Computed values

Compound, Symmetry, System, Method, Result
Ga8Se5S3, P3m1, "-4.5% equibiaxial strain in (0001), other strain components zero", MACE-MPA-0+D3(BJ) (machine-learned potential), strain energy E_s 47.10 meV atom⁻¹; avg. in-plane stress (+ = tension) -7.792 GPa
AlTiO3, Pm-3m, pressure: 4 GPa, SevenNet-l3i5 (machine-learned potential), cell volume per atom 11.3 Å³/atom
W2TeO9, P4/mmm, -, r2SCAN, a-axis lattice constant 3.791 Å; lattice parameter c 11.36 Å; ρ 6.504 g/cc; nearest-neighbor distance averaged over all atoms 1.892 Å; distance from tellurium to the closest atom in its first coordination shell 1.879 Å; longest Te–neighbour distance in the first coordination sphere 1.896 Å
BaPbTi2O6, P4/mmm, -, r2SCAN, ρ 7.123 g/cc; nearest-neighbor distance averaged over all atoms 2.141 Å; a-axis lattice constant 3.971 Å; lattice parameter c 7.929 Å; avg. NN distance at the Pb site (12 neighbors) 2.792 Å